{"compound": "hydroxylated α-Al₂O₃(0001) (15.3 bridging OH nm⁻²)", "system": "reaction O-H* + SiH3Cl → O-SiH3* + HCl (first ligand exchange), 1.37 nm² cell", "method": "r²SCAN+rVV10", "remark": "this method missed its lab check on barriers", "barrier height ΔE‡ referenced to the adsorbed reactant state [eV]": 0.70, "energy of the transition state with respect to the infinitely separated reactants [eV]": 0.25, "overall kinetic barrier (largest E_later − E_earlier over all pairs of states, counting desorption) [eV]": 0.73}
{"compound": "the reaction CH3CH2I* → CH3CHI* + H* on Rh(111) precovered with 9.9 F per nm²", "system": "1.01 nm² cell", "method": "optB88-vdW//rev-vdW-DF2", "remark": "the same calculation in rev-vdW-DF2 missed its lab check on clean surfaces' barriers; the clean surface's value is doubtful", "coverage-induced shift of the transition-state energy from its clean-surface value, both relative to the gas phase [eV]": 0.05}
{"compound": "pristine (001) surface of β-Mo₂N", "system": "ordered monolayer of the phosphonic acid C8H19O3P (R-PO(OH)2 → RPO3H* + ½ H2, R = octyl), 3.69 molecules per nm², 2 per cell", "method": "r²SCAN+rVV10 on rev-vdW-DF2 geometries", "remark": "not checked against measurements; r2SCAN+rVV10's magnetism here may be an artefact; the uncoated surface has a lower, rebuilt form; protons moved, so the layer isn't quite the equation's product", "monolayer formation energy per molecule from the uncoated substrate and the vapor (negative values favorable) [eV]": -4.03}
{"compound": "SiCl₂I adsorbed on CoSi₂(110) exposing both Co and Si atoms", "method": "rev-vdW-DF2", "remark": "some starts fell apart, so it may be short-lived", "minimum adsorbate–surface Si–Co distance [angstrom]": 2.22, "minimum adsorbate–surface I–Co distance [angstrom]": 2.63, "length of the longest Cl-Si bond within the adsorbed species [angstrom]": 2.09, "intra-adsorbate Si–I bond length [angstrom]": 2.75}
{"compound": "intermetallic Al₃Hf", "space_group": "I4/mmm", "system": "isolated [100] nanowire with a diameter of 1.49 nm, made, D022 structure, 40 atoms per repeat, as Al30Hf10, 300 K, current along the wire", "method": "r2SCAN", "remark": "not checked against measurements; partly reconstructed from the ideal cut; magnetic here, unlike the bulk, perhaps spuriously; functionals differ widely on its moments", "G_ball [G₀]": 5.89, "specific ballistic conductance Gb/A [×10¹⁵ S/m²]": 0.263, "per-area ballistic conductance ratio (G/A)/(G/A)_bulk": 0.505, "σ/σ_bulk (same constant τ)": 0.186, "majority-spin ballistic conductance fraction G_maj/(G_maj + G_min) [%]": 49}
{"compound": "OH-covered β-Ga₂O₃(010) (terminal hydroxyl density 5.8 nm⁻², bridging hydroxyl density 5.8 nm⁻²)", "system": "C atom (bonded to 3 H and O) of intact adsorbed MeOH, coverage 0.73 per nm²", "method": "r²SCAN+rVV10", "C-H bond distance [angstrom]": 1.09, "C-O bond distance [angstrom]": 1.44, "perpendicular height above the outermost heavy atom of the adsorbate-free substrate [angstrom]": 0.8}
{"compound": "cubic gallium arsenide", "system": "Te_{As}–Zn_{Ga} center, in its lowest form at each charge", "method": "HSE06", "minimum principal component of the elastic dipole tensor for q = 0 (positive = expansive) [eV]": 4.5, "median of the three elastic dipole tensor eigenvalues for the defect with charge 0 (positive when the crystal tends to expand) [eV]": 5.4, "maximum eigenvalue of the elastic dipole tensor Pij for q = 0 (positive = expansive) [eV]": 5.4}
{"compound": "H diffusion along the coincidence interface of Ru(0001) with Al-terminated α-Al2O3(0001)", "system": "matched at 3:1 surface cells, rotated by 30°, Al2O3 strained by -1.6% and -1.6%", "method": "PBEsol", "remark": "the same calculation in r2SCAN missed its lab check; an idealized interface; the cell's two interfaces act on each other across the thin layer", "excess energy of H on a substitutional site over the most favorable H configuration there [eV]": 1.04}
{"compound": "intermetallic Al₃Ir", "space_group": "P6₃/mmc", "system": "freestanding 1.2-nm-thick (101̄0)-oriented thin film, 10 atomic layers, both faces Al-terminated, 300 K, current along [1-210]", "method": "PBEsol + non-self-consistent spin-orbit coupling on rescaled r²SCAN geometries", "remark": "not checked against measurements; partly reconstructed from the ideal cut", "ballistic conductance per unit width G/W [G₀/nm]": 4.89, "specific ballistic conductance Gb/A [×10¹⁵ S/m²]": 0.315, "per-area ballistic conductance ratio (G/A)/(G/A)_bulk": 1.18, "σ/σ_bulk (same constant τ)": 0.926}
{"compound": "rutile tin dioxide", "system": "Zn_{Sn}, charge +1, spin 3/2, about Cs symmetry, nucleus: Sn with 6 O at 2.06 to 2.09 Å, 4.24 Å from the atom with the most spin, mean of 2 alike", "method": "r²SCAN on HSE06 geometries", "remark": "a lower, rearranged state exists", "integrated spin magnetization in the atom's Voronoi volume [electrons]": 0.000}
{"compound": "monoclinic HfO2", "space_group": "P21/c", "system": "C on O's site next to La on Hf's site, on the O site with 4 Hf neighbours at a mean 2.20 Å, net spin 0 μB at charge -1 and 1 μB at charge -2, in a metastable form at charge -2", "method": "HISS", "remark": "a lower electronic state was found; from an extrapolated curve; such values missed their lab check", "relaxation energy in charge state -2, from the equilibrium geometry of charge state -1 [eV]": 2.98, "Huang–Rhys factor for lattice relaxation after the charge-state change -1 → -2, evaluated in charge state -2": 97}
{"compound": "ruthenium", "space_group": "P6₃/mmc", "system": "interstitial H paired with W substituting for Ru, 96-site supercell, 4.51 Å apart, sharing 1 host neighbour, H beside 6 Ru", "method": "PBEsol on rescaled r²SCAN geometries", "remark": "not checked against measurements", "binding energy (positive for attraction) [eV]": 0.009}